DFT results

r²SCAN predicts that WTaCSi (space group P3m1) has a formation energy from the elements of -0.2 eV atom⁻¹.
MACE-MPA-0 (machine-learned potential) gives rhombohedral VZrC2 (space group R3m) a formation energy from the elements of -0.1 eV atom⁻¹.
SevenNet-0 (machine-learned potential) gives WMo2 (space group P-3m1) a formation energy from the elements of 0.0 eV atom⁻¹.
GGA-PBE gives Pd3Cu3Sn2 (space group P-6m2) a formation energy from the elements of -0.2 eV atom⁻¹.
MACE-MPA-0 (machine-learned potential) predicts that tetragonal GaCo2Nb (space group P4/mmm) has a formation energy from the elements of -0.2 eV atom⁻¹.
WC gives hexagonal Al2AgTi (space group P-6m2) (remark: doubtful: it includes the strain energy of another functional's geometry) a formation energy from the elements of -0.2 eV atom⁻¹.
GGA-PBE predicts that Nb6SnSb (space group Pm-3) has a formation energy from the elements of -0.2 eV atom⁻¹.
PET-OMat-S (machine-learned potential) gives trigonal MoNbTaP3 (space group P3m1) a formation energy from the elements of -0.8 eV atom⁻¹.
GGA-PBEsol gives CoIr2Al3 (space group P-3m1) a formation energy from the elements of -0.8 eV atom⁻¹.
LDA gives cubic Sn6YLa (space group Fm-3m) a formation energy from the elements of -0.6 eV atom⁻¹.
LDA gives W3Cu (space group Pm-3m) a formation energy from the elements of 0.3 eV atom⁻¹.
PET-MAD-S 1.6 (machine-learned potential) predicts that tetragonal ZnSnSe2 (space group P-4m2) has a formation energy from the elements of -0.4 eV atom⁻¹.
AM05 gives zinc-blende HgSe a formation energy from the elements of -0.2 eV atom⁻¹. Measurements on it find a formation enthalpy of -58.6 kJ/mol (sphalerite).
PET-OMat-S (machine-learned potential) predicts that trigonal Ga3Pt2 (space group P-3m1) has a formation energy from the elements of -0.6 eV atom⁻¹.
r²SCAN predicts that cubic Li2NaAs (space group Fm-3m) has a formation energy from the elements of -0.7 eV atom⁻¹.
GGA-PBEsol predicts that tetragonal Ta2TiC3 (space group I4/mmm) has a formation energy from the elements of -0.8 eV atom⁻¹.
GGA-PBEsol predicts that chalcopyrite GaLiTe2 has a formation energy from the elements of -0.6 eV atom⁻¹.
PET-OMAD-S (machine-learned potential) predicts that trigonal Zn2TlY3 (space group P-3m1) has a formation energy from the elements of -0.4 eV atom⁻¹.
PET-OMat-S (machine-learned potential) gives rock-salt CaS (space group Fm-3m) a formation energy from the elements of -2.2 eV atom⁻¹. Experiment gives it a formation enthalpy of -482 kJ/mol (cubic).
LDA predicts that hexagonal LaGeSi (space group P6_3/mmc) has a formation energy from the elements of -0.7 eV atom⁻¹.
r²SCAN gives tetragonal GaIn2AsSb2 (space group I-4m2) a formation energy from the elements of -0.3 eV atom⁻¹.
MS2 predicts that tetragonal In2GaP3 (space group I-4m2) (remark: doubtful: it includes the strain energy of another functional's geometry) has a formation energy from the elements of -0.3 eV atom⁻¹.
SevenNet-0 (machine-learned potential) predicts that trigonal HfZr2CN2 (space group P-3m1) has a formation energy from the elements of -1.5 eV atom⁻¹.
LDA+SOC gives YPt2 (space group Fd-3m) (remark: doubtful: it includes the strain energy of another functional's geometry) a formation energy from the elements of -1.1 eV atom⁻¹.
GGA-PBEsol gives rhombohedral MoNb2B6 (space group R-3m) a formation energy from the elements of -0.6 eV atom⁻¹.
MACE-MPA-0 (machine-learned potential) gives trigonal HfSiC2 (space group P3m1) (remark: doubtful: it relaxed to a cell whose proportions differ from the given one's by over 8%) a formation energy from the elements of -0.1 eV atom⁻¹.
GGA-PBEsol predicts that hexagonal ZrNb3N4 (space group P-6m2) has a formation energy from the elements of -1.4 eV atom⁻¹.
MACE-MPA-0 (machine-learned potential) gives trigonal NbVTa2C2 (space group P3m1) a formation energy from the elements of -0.6 eV atom⁻¹.
r2SCAN+D3(BJ) predicts that tetragonal InB3P4 (space group P-4m2) (remark: doubtful: it includes the strain energy of another functional's geometry) has a formation energy from the elements of -0.2 eV atom⁻¹.
GGA-PBE predicts that rhombohedral Al4C3 (space group R-3m) (remark: doubtful: it includes the strain energy of another functional's geometry) has a formation energy from the elements of -0.1 eV atom⁻¹. In the lab, it shows a formation enthalpy of -50 kcal/mol.
GGA-PBEsol predicts that cubic TiTa3C4 (space group Pm-3m) has a formation energy from the elements of -0.8 eV atom⁻¹.
GGA-PBEsol gives AlTaCN (space group P3m1) a formation energy from the elements of -0.5 eV atom⁻¹.